Simulation summary

amorphous In-Ga-Zn-O (In:Ga:Zn = 1:4:1), metal atom (of those within 4 Å) whose 1s level changes most at an O vacancy (charge +2)
functional: HSE06 ΔSCF on r²SCAN geometries
remark: not checked against measurements; a learned potential made the glass; some sites include a lasting rearrangement of the glass
1-sigma scatter of the Ga 2p core-electron binding energy shift (ΔCEBE) across 6 sites where the atom concerned is gallium: 0.31 eV

inner-sphere complexation of [ScF(H₂O)₅]²⁺ with F⁻ in water to give [ScF₂(H₂O)₄]⁺ and H₂O
functional: DLPNO-CCSD(T)/CBS//B3LYP-D4 plus ωB97M-V/SMD solvation with no outer waters
remark: the same calculation in ωB97M-V/SMD missed its lab check; the method's mean absolute error on like measurements is 9.5 log units
common logarithm of the equilibrium binding constant at 25 °C: 22.8

NbN (Fm-3m), in tension along [110], other stresses relaxed
functional: RPBE
remark: the same calculation in r2SCAN missed its lab check; in r2SCAN the structure is unstable, or nearly so, even before it's strained; earlier instabilities weren't tested
ideal tensile strength (first maximum of the true stress): 12.3 GPa

amorphous In-Ga-Zn oxide (In:Ga:Zn = 3:1:2), O atom (bonded to 1 In and 3 Zn at 1.93 to 2.13 Å), defect-free, quenched sample 7
functional: r²SCAN with semicore states
remark: such values missed their lab check; a learned potential made the glass
¹⁷O NMR quadrupolar coupling parameter C_Q: 1.96 MHz

the reaction CH3CH2C(O)CCHC* + O* → CH3CHC(O)CCHC* + OH* on Mo(110)
functional: rev-vdW-DF2
remark: this method missed its lab check
activation energy E_a (reference: reactants adsorbed separately): 1.32 eV

amorphous Ga-Zn oxide (Ga:Zn = 1:2), Zn atom (neighbours O at 1.84, 1.87 and 2.07 Å; nearest metal Zn at 2.81 Å; 2.16 Å from the defect) at an O vacancy (charge +1; the missing O was bonded to 1 Ga and 3 Zn; nearest metals Ga at 2.0 Å, Zn at 2.2 Å, Zn at 2.3 Å, Zn at 2.7 Å and Zn at 3.3 Å)
functional: r2SCAN meta-GGA
remark: not checked against measurements; a learned potential made the glass; the isotropic part lacks core polarization; this form is never the stable one in HSE06
isotropic ⁶⁷Zn hyperfine coupling constant: 4.1 MHz
⁶⁷Zn hyperfine principal value (smallest in magnitude): 0.7 MHz
principal value of A(⁶⁷Zn) with the second-largest magnitude: 3.8 MHz
largest-magnitude principal component of the zinc-67 hyperfine interaction: 7.7 MHz

the gas-phase reaction AsH2(SMe) → AsH + MeSH
functional: transition-state theory on ωB97M(2)//PBE0-D3(BJ)
remark: not checked against measurements; the products need a change of spin
log10 of the HPL rate constant k∞ in s⁻¹ at 200 °C: -6.6
log10 of the HPL rate constant k∞ in s⁻¹ at 300 °C: -3.0
log10 of the HPL rate constant k∞ in s⁻¹ at 400 °C: -0.5

bare W(110) versus amorphous Si₃N₄ with surface densities of 4.3 nm⁻² NH₂ and 4.3 nm⁻² NH, initial uptake of tetrakis(ethylmethylamido)hafnium after the inhibitor butanal (100 Pa; a layer with a one-molecule gap in each cell wherever it stays), at 10 Pa precursor
functional: transition-state theory on r²SCAN+rVV10 (no better than guessing on published processes)
remark: this method missed its lab check on sticking probabilities; first steps on ideal surfaces, not a film's selectivity; one patch of a glass that a learned potential made; the slab has a lower form; this approach missed its lab check on selectivity; uptake on W(110) may be too high
lg of the substrate-to-substrate uptake rate ratio, W(110) divided by Si₃N₄, T = 150 °C: -6.3
lg of the substrate-to-substrate uptake rate ratio, W(110) divided by Si₃N₄, T = 250 °C: -5.8
lg of the substrate-to-substrate uptake rate ratio, W(110) divided by Si₃N₄, T = 350 °C: -5.2

heterostructure of monolayer HfS₂ on polar monolayer CuInP₂S₆, √3×√3 on 1×1 cells, rotated by 30°, the polar layer strained to fit, as the polar layer's dipole switches from away from HfS2 to toward it
functional: r²SCAN+rVV10
remark: not checked against measurements
ΔE per unit area: -2.12 meV/Å^2
electrostatic potential step change, top minus bottom vacuum: 1.085 V
ΔCBO (HfS₂ CBM − polar-layer CBM): -0.603 eV
change in the mean on-site electrostatic potential of HfS₂ referenced to that of the polar layer: 0.593 V

H interstitial near the amorphous HfO₂/amorphous Al₂O₃ interface, within amorphous Al₂O₃, 1.9 Å off interface 2, attached to 1 O in charge state q = +1, to 2 Hf in charge state q = -1
functional: HSE06 hybrid DFT
remark: one site in one model; a metastable level; the H stays a proton, with its electrons on the stack's own atoms; this method missed its lab check
trap energy E_T − E_V for the +1/0 transition, with respect to the a-HfO₂ valence band: 4.46 eV
(+1/0) charge transition level below the CBM of amorphous HfO₂: 1.10 eV
trap energy E_T − E_V for the +1/0 transition, with respect to the a-Al₂O₃ valence band: 4.29 eV
(+1/0) charge transition level below the CBM of amorphous Al₂O₃: 1.15 eV

gas-phase protolysis Rh(C2H4)2Cp + N2H4 → Rh(NH2NH)(C2H4)2 + CpH
functional: transition-state theory with Eckart tunneling on PBE0-D3(BJ)//ωB97X-D3(BJ)
remark: the same calculation in ωB97M-V missed its lab check on rates
log10 of the high-pressure-limit rate constant (cm³ molecule⁻¹ s⁻¹) at 100 °C: -33.4
log10 of the high-pressure-limit rate constant (cm³ molecule⁻¹ s⁻¹) at 200 °C: -29.5
log10 of the high-pressure-limit rate constant (cm³ molecule⁻¹ s⁻¹) at 300 °C: -26.9
log10 of the high-pressure-limit rate constant (cm³ molecule⁻¹ s⁻¹) at 400 °C: -25.1

L12 ScPd₃, DFT-r2SCAN optimised crystal structure
functional: r2SCAN meta-GGA
G/A (ballistic) across (001): 0.580 ×10¹⁵ S/m²
G/A (ballistic) across (110): 0.628 ×10¹⁵ S/m²
G/A (ballistic) across (111): 0.660 ×10¹⁵ S/m²

reaction CH₃OH* + Cl* → CH₃O* + HCl* on the Rh(111) surface
functional: RPBE//rev-vdW-DF2
remark: not checked against measurements
reaction energy at infinite separation of the adsorbed species: 1.33 eV

the reaction CH3NCHCH* → CH3NCHC* + H* on Co/Si-terminated CoSi(100)
functional: r²SCAN+rVV10//rev-vdW-DF2
remark: the same calculation in rev-vdW-DF2 missed its lab check; the barrier may be too low, as DFT didn't follow the whole path; the slab's lower magnetic state isn't used
barrier height from the adsorbed reactant to the transition state: 0.54 eV

a 2-atom W cluster on monolayer MoS2, unreacted with the surface
functional: r²SCAN+rVV10
remark: this method missed its lab check; rests on an intact structure that is metastable against reacting with the surface
energy of the heaped or upright form less the flat-lying form: 0.67 eV

gallium zinc oxide (amorphous, 5 Ga per 1 Zn), Ga atom (bonded to 4 O; to 5 O without the defect; 2.22 Å from the defect) at an O vacancy holding two H (charge +2; as one H on metal and a hydroxyl; the missing O was bonded to 3 Ga; nearest metals Ga at 1.8 Å, Ga at 1.9 Å, Ga at 2.2 Å, Ga at 3.4 Å and Ga at 3.7 Å)
functional: r2SCAN meta-GGA
remark: not checked against measurements; a learned potential made the glass; without the cell's charged background, about 0.2 eV higher per unit of positive charge; with the core hole its sign may differ
initial-state contribution to the Ga 1s binding energy shift from the average over Ga atoms in the defect-free film: 0.74 eV
initial-state ΔBE(Ga 1s) vs. the same atom without the defect: 0.22 eV

MoBr(CO)₃⁺ + Br + 2e⁻ channel in electron ionization of gaseous MoBr₂(CO)₃
functional: ωB97M-V//ωB97X-D3(BJ)
remark: not checked against measurements; far from the other functionals; a ground state's spin is unsure
E_th (thermochemical, 0 K): 10.59 eV

H in-diffusion at Al/Ir-terminated IrAl(110), initial state: most stable subsurface site down to 2.15 Å, final state: most stable site 2.15–4.3 Å deep, moving atom: the most weakly adsorbed of 5 H per cell (9.8 nm⁻²), others remain adsorbed
functional: RPBE on rescaled rev-vdW-DF2 geometries
remark: not checked against measurements
overall activation barrier E_a (not ZPE-corrected): 0.73 eV

amorphous In-Ga-Zn-O (In:Ga:Zn = 1:2:1), 36 Ga atoms, undefected host, quenched structure no. 2
functional: LAK on r²SCAN geometries
remark: such values missed their lab check; a learned potential made the glass
⁷¹Ga C_Q magnitude averaged over all sites: 15.6 MHz
⟨abs(C_Q)⟩ of ⁷¹Ga over the 24 sites with 4 Ga–O bonds each: 15.3 MHz
⟨abs(C_Q)⟩ of ⁷¹Ga over the 12 sites with 5 Ga–O bonds each: 16.1 MHz

β-Si₃N₄ (P6₃/m, hexagonal), arsenic at the nitrogen position, neutral arsenic relaxed away from the 6h nitrogen position, 1×10²⁰ defects per cm³, mean over crystal directions
functional: r²SCAN + T-matrix and Boltzmann transport
remark: this method missed its lab check; may not be converged in the phonon mesh; this method makes the pure crystal's conductivity far too high; a defect's relative effect may be much too large
decrease in the lattice contribution to the thermal conductivity at 300 K: 64 %

heavily tin-doped InP (F-43m, 1.2×10²¹ dopant atoms/cm³ on 6.25% of the indium sites), periodically repeated neutral impurity, at the pure host's r2SCAN+rVV10 lattice constants, SOC not included
functional: r2SCAN meta-GGA
remark: not checked against measurements; the sampled k-points may miss some valleys
Fermi level relative to the conduction band minimum of the undoped host at the same electron concentration with a jellium background: 1.031 eV

clean Ru(0001) vs. amorphous HfO₂ with 6.7 OH/nm², initial uptake of HfCl4 after the inhibitor 2,2,6,6-tetramethyl-3,5-heptanedione (enol) (100 Pa; a layer with a one-molecule gap in each cell wherever it stays), at 10 Pa precursor
functional: transition-state theory on rev-vdW-DF2//r²SCAN+rVV10 (no better than guessing on published processes)
remark: this method missed its lab check on sticking probabilities; first steps on ideal surfaces, not a film's selectivity; one patch of a glass that a learned potential made; this approach missed its lab check on selectivity; uptake on Ru(0001) is rough
lg of the substrate-to-substrate uptake rate ratio, Ru(0001) divided by HfO₂, T = 150 °C: 0.0

gas-phase reaction Te(OtBu)2 → Te(OtBu) + OtBu
functional: CCSD(T)//PBE0-D3(BJ)
remark: not checked against measurements
reaction enthalpy for bond cleavage at 298 K: 250.6 kJ mol⁻¹

hydroxylated monoclinic ZrO2(-111), with 4.5 bridging OH per nm², C atom (in C5H7O2; bonded to 3 H and C; one of 2 alike) of reacted acetylacetone (enol) (split into C5H7O2 (on Zr) and H (on O)), coverage 0.75 per nm²
functional: PBEsol ΔSCF on r²SCAN+rVV10 geometries
remark: its lab check passed, but had no case like this; other products may be lower
C 1s core-electron binding energy (CEBE) from the adsorbate-free substrate's vacuum level on a scale anchored to one measured line: 289.78 eV

unsupported 2-cation-layer HfO₂ (100) slab cleaved from the cubic Fm-3m phase, bare slab, symmetry preserved
functional: one-shot HSE06 on r²SCAN+rVV10 orbitals and geometries
remark: this method missed its lab check; keeps its phase only while its symmetry is held; the k-mesh can miss a band edge
bulk-referenced ionization potential (average of the two surfaces): 9.36 eV

anatase-phase TiO₂ in which 2 Y and 1 W replace Ti atoms in a cell of 8 formula units, most stable configuration found, fully relaxed cell
functional: r²SCAN+rVV10
remark: this method missed its lab check; the anatase cell is partly reconstructed; these methods wrongly put other TiO2 phases below rutile
energy relative to rutile: -82.3 meV per formula unit

gaseous TiCl3, name: titanium trichloride
functional: ωB97M-V//ωB97X-D3(BJ)
remark: not checked against measurements
IE_ad: 9.18 eV
VEA: 1.68 eV
EA_ad: 2.18 eV
E(neutral) − E(anion) at the anion's equilibrium geometry: 2.64 eV

the gas-phase dissociation SiH(OH)3⁺ → SiH(OH)2 + OH⁺
functional: ωB97M-V//ωB97X-D3(BJ)
remark: not checked against measurements
reaction energy for dissociation at 0 K: 8.16 eV

fluorinated β-Ga2O3(010), with 11.6 F per nm², reaction Ga(CH3)2* + F* + CH4(g) → Ga(CH3)3* + HF(g) at a top Ga atom (originally bonded to 3 F and 2 O), 1.37 nm² cell
functional: RPBE//r²SCAN+rVV10
remark: not checked against measurements; a state may be metastable; the surface is metastable, as it has a lower form
ligand uptake energy (negative = exothermic): 2.07 eV

the gas-phase dissociative electron attachment e⁻ + SiH3(StBu) → SiH2(StBu)⁻ + H
functional: B2GP-PLYP-D3(BJ)//ωB97X-D3(BJ)
remark: not checked against measurements
E_th (thermochemical, 0 K): 2.08 eV

Si, substitutional bismuth paired with a nitrogen interstitial, charge +1, Cs symmetry, local vibrational mode: the 2nd highest of 3
functional: r2SCAN meta-GGA
harm. freq.: 771 cm-1
vibrational wavenumber in the harmonic approximation using a cell with 64 sites and a single k point: 775 cm-1
localised-mode wavenumber in the harmonic approximation for ¹⁵N rather than ¹⁴N on the defect's N site: 753 cm-1

intermediate in the aqueous oxidation of the Si-Si bond of SiH(GeH3)(SiH3)-SiH3 (a cluster model of SiGe) by HO2⁻, 3 further explicit waters, etchant at 1 mol/L, multistep oxidation; at this point: with the bond whole
functional: ωB97M-V/SMD//B3LYP-D4
Wiberg bond order between the central Si and the leaving Si: 0.91
IAO partial charge of the central Si: 0.01 e
IAO charge on the leaving Si: 0.55 e